| compound | symmetry | system | functional | remark | net moment [μB per atom] |
|---|---|---|---|---|---|
| TlRuCrO6 | P312 | - | SOGGA | doubtful | 0.09 |
| LaCe2In2 | Imm2 | under uniaxial strain of +1.6% in the [100] direction, other dimensions fixed | r²SCAN | - | 0.40 |
| UNiGa5 | P4/mmm | - | PBEsol+SOC | not the ground state; doubtful | 0.07 |
| Mo3Cr2C2N3 | I4mm | - | r²SCAN | doubtful | 0.42 |
| SmCoGe | P4/nmm | - | r²SCAN | - | 2.03 |
| Mn3NP | Cmcm | AFM stacking of FM (100) layers | OFR2 | - | 0.00 |
| Gd2Ni8SnGe | Immm | - | GGA-PBEsol | - | 1.18 |
| Ti2Co4GaAl | P4/mmm | P4/mmm order with 67% unlike pairs | GGA-PBEsol | - | 0.16 |